MACE-MPA-0 (machine-learned potential) run on cubic UNiPt4 in F-43m (remark: doubtful: the cell and its end members may not have kept one structure) finished: energy of mixing from UPt5 and UNi5 in the F-43m structure = 52.68 meV/atom